First-principles data

## CHC adsorbed on Rh(211), 1.07 nm² cell
rev-vdW-DF2 results
E_f per adsorbate at 0.9 nm⁻² (average, referenced to CH4(g) and H2(g)): 1.49 eV
E_f per adsorbate at 2.8 nm⁻² (average, referenced to CH4(g) and H2(g)): 1.53 eV
E_f per adsorbate at 3.7 nm⁻² (average, referenced to CH4(g) and H2(g)): 1.72 eV
E_f per adsorbate at 4.7 nm⁻² (average, referenced to CH4(g) and H2(g)): 1.91 eV
E_f per adsorbate at 5.6 nm⁻² (average, referenced to CH4(g) and H2(g)): 2.04 eV
E_f per adsorbate at 6.6 nm⁻² (average, referenced to CH4(g) and H2(g)): 2.21 eV

## CHC overlayer on NiSi(010) (mixed Ni/Si termination, b < a < c), 1.16 nm² cell
optB88-vdW//rev-vdW-DF2 results
remark: not checked against measurements; the surface itself rearranges
E_f per adsorbate at 10.4 nm⁻² (average, referenced to CH4(g) and H2(g)): 3.52 eV

## adlayer of Cp on Mo/Si-terminated tetragonal MoSi2(110), 1.25 nm² cell
optB88-vdW//rev-vdW-DF2 results
remark: not checked against measurements
E_f per adsorbate at 0.8 nm⁻² (average, referenced to CH4(g) and H2(g)): 4.89 eV
E_f per adsorbate at 1.6 nm⁻² (average, referenced to CH4(g) and H2(g)): 5.01 eV
E_f per adsorbate at 2.4 nm⁻² (average, referenced to CH4(g) and H2(g)): 5.00 eV
E_f per adsorbate at 3.2 nm⁻² (average, referenced to CH4(g) and H2(g)): 5.13 eV
E_f per adsorbate at 4.0 nm⁻² (average, referenced to CH4(g) and H2(g)): 5.47 eV
E_f per adsorbate at 4.8 nm⁻² (average, referenced to CH4(g) and H2(g)): 5.71 eV

## atomic oxygen overlayer on the ruthenium (10-11) surface, 0.93 nm² cell
RPBE//rev-vdW-DF2 results
remark: the surface itself rearranges; at best metastable in rev-vdW-DF2; a forced packing, past saturation; may be far too high, as forms that rebuild the surface were set aside
average formation energy per adsorbed species at 17.3 per square nanometre, relative to O2 in the gas phase: -1.30 eV